We ran rev-vdW-DF2 on Sn-site In (In_Sn) in SnVS2Se2 (space group P-3m1, No. 164) (1-in-4 replacement) and found that its DOS near EF (about ±0.4 eV) is 0.512 states/eV per atom, its DOS spin polarization near EF is 46.66 %, its net magnetic moment of the simulation cell (spin only) is 3.655 μ_B and its largest on-site spin moment is 1.078 μ_B.

When Sc5Zr3N8 (space group R-3m) is calculated with v2-sregTM, the DOS near EF (about ±0.4 eV) is 0.204 states/eV per atom.

When Cr3Si (space group Pm-3n) is calculated with MS1, the DOS near EF (about ±0.4 eV) is 0.644 states/eV per atom.

We ran HSE06 on SnIn5Se6 (space group P-1, No. 2) (near configuration) and found that its DOS near EF (about ±0.4 eV) is 0.059 states/eV per atom.

We ran r2SCAN+rVV10 on Ti-site Mn (Mn_Ti) in CuMoTi2 (space group P4/mmm, No. 123) (1-in-16 replacement) and found that its DOS near EF (about ±0.4 eV) is 0.917 states/eV per atom, its DOS spin polarization near EF is 0.33 %, its net magnetic moment of the simulation cell (spin only) is 2.97 μ_B and its largest on-site spin moment is 3.537 μ_B.

We ran r2SCAN+D3(BJ)+SOC on Zr-site Hf (Hf_Zr) in Zr3Y5N8 (space group R-3m, No. 166) (1-in-6 replacement) and found that its DOS near EF (about ±0.4 eV) is 0.204 states/eV per atom.

When AlPtNi (space group Pnma, No. 62) is calculated with r2SCAN+rVV10, the DOS near EF (about ±0.4 eV) is 0.549 states/eV per atom.

We ran r2SCAN+SOC on a neutral La vacancy (12-fold site) in La2Zn2Al3 (space group P21/m) (28-atom cell) and found that its DOS near EF (about ±0.4 eV) is 0.594 states/eV per atom.

When Ni4LaB (space group P-31m, No. 162) is calculated with BEEF-vdW, the DOS near EF (about ±0.4 eV) is 0.605 states/eV per atom.

We ran HSE06 on a neutral Co-on-Si antisite defect (Co_Si) in AlCoSi (space group P21/m, No. 11) (simulation box of 36 atoms) (remark: doubtful: the average over energy may be far from the value at the Fermi level itself, and can even change the other way) and found that its DOS near EF (about ±0.4 eV) is 0.287 states/eV per atom.

We ran r2SCAN on a neutral Nb-on-Mn antisite defect (Nb_Mn) in Ru2MnNb (space group P4/mmm, No. 123) (simulation box of 32 atoms) and found that its DOS near EF (about ±0.4 eV) is 0.494 states/eV per atom, its DOS spin polarization near EF is 48.87 %, its net magnetic moment of the simulation cell (spin only) is 29.46 μ_B and its largest on-site spin moment is 3.907 μ_B.

When Al3RhMg2 (space group R-3m, No. 166) is calculated with HISS, the DOS near EF (about ±0.4 eV) is 0.259 states/eV per atom, the VRH shear modulus G is 66.88 GPa, the polycrystalline Young's modulus (Hill) is 164.4 GPa, the elastic constant C11 is 173.5 GPa, the elastic constant C12 is 54.77 GPa and the elastic constant C13 is 55.97 GPa.